DFT results

gaseous ZnMe(nPr), name: methyl(propyl)zinc; ωB97M-V//ωB97X-D3(BJ); energy of the optimised cation relative to the vertically ionised molecule -0.51 eV
gaseous Ga(MeCp)Me2, name: dimethyl(methylcyclopentadienyl)gallium; ωB97M-V//ωB97X-D3(BJ); energy of the optimised cation relative to the vertically ionised molecule -0.60 eV
gaseous HfH(NMe2)3, name: tris(dimethylamido)hydridohafnium; ωB97M-V//ωB97X-D3(BJ); energy of the optimised cation relative to the vertically ionised molecule -0.67 eV
gaseous Si(OMe)2(OEt), name: ethoxodimethoxosilicon; ωB97M-V//ωB97X-D3(BJ); energy of the optimised cation relative to the vertically ionised molecule -1.64 eV; anion relaxation energy (E_relaxed − E_neutral geometry) -0.90 eV
gaseous SnCl2(AsH3), name: (arsine)dichlorotin; ωB97M-V//ωB97X-D3(BJ); energy of the optimised cation relative to the vertically ionised molecule -0.49 eV; anion relaxation energy, E(relaxed) − E(at neutral geometry), for an anion in loosely bound fragments -1.00 eV
gaseous Ta(O)H, name: hydridooxotantalum; ωB97M-V//ωB97X-D3(BJ) (remark: a ground state's spin is unsure); energy of the optimised cation relative to the vertically ionised molecule -0.13 eV; anion relaxation energy (E_relaxed − E_neutral geometry) -0.02 eV
gaseous HfCpMe3, name: (cyclopentadienyl)trimethylhafnium; ωB97M-V//ωB97X-D3(BJ); energy of the optimised cation relative to the vertically ionised molecule -0.66 eV
gaseous GeO(OH), name: hydroxooxogermanium; ωB97M-V//ωB97X-D3(BJ) (remark: spin-contaminated); energy of the optimised cation relative to the vertically ionised molecule -1.15 eV
gaseous GaMe(SH), name: methyl(sulfanyl)gallium; ωB97M-V//ωB97X-D3(BJ); energy of the optimised cation relative to the vertically ionised molecule -1.07 eV; anion relaxation energy (E_relaxed − E_neutral geometry) -0.47 eV
gaseous TiCl(NMe2)2, name: chlorobis(dimethylamido)titanium; ωB97M-V//ωB97X-D3(BJ); energy of the optimised cation relative to the vertically ionised molecule -0.24 eV
gaseous Ir(SiH3), name: (silyl)iridium; ωB97M-V//ωB97X-D3(BJ); E(cation, rearranged minimum) − E(cation, neutral geometry) -1.77 eV; anion relaxation energy (E_relaxed − E_neutral geometry) -0.12 eV
gaseous Ge(dmamp)2, name: bis(1-dimethylamino-2-methyl-2-propoxo)germanium; ωB97M-V//ωB97X-D3(BJ); energy of the optimised cation relative to the vertically ionised molecule -0.89 eV
gaseous SOCl, name: chlorooxosulfur; ωB97M-V//ωB97X-D3(BJ); energy of the optimised cation relative to the vertically ionised molecule -0.25 eV
gaseous PdF3, name: palladium trifluoride; ωB97M-V//ωB97X-D3(BJ) (remark: a ground state's spin is unsure); energy of the optimised cation relative to the vertically ionised molecule -0.26 eV
gaseous TaH5, name: tantalum pentahydride; ωB97M-V//ωB97X-D3(BJ); E(cation, rearranged minimum) − E(cation, neutral geometry) -2.75 eV; anion relaxation energy (E_relaxed − E_neutral geometry) -0.13 eV
gaseous CoCl2(OMe2), name: dichloro(dimethyl ether)cobalt; ωB97M-V//ωB97X-D3(BJ); energy of the optimised cation relative to the vertically ionised molecule -0.51 eV; anion relaxation energy, E(relaxed) − E(at neutral geometry), for an anion in loosely bound fragments -0.46 eV